Calculated properties

LiCa3SbO6 in R-3c by r2SCAN meta-GGA → per-atom electron population of the occupied Sb(5s) states 0.6, occupied Sb 5s band center relative to the valence band maximum -7.04 eV, per-atom electron population of the occupied Sb(5p) states 1.1, occupied Sb 5p band center relative to the valence band maximum -3.92 eV, per-atom electron population of the occupied O(2p) states 5.3, occupied O 2p band center relative to the valence band maximum -1.63 eV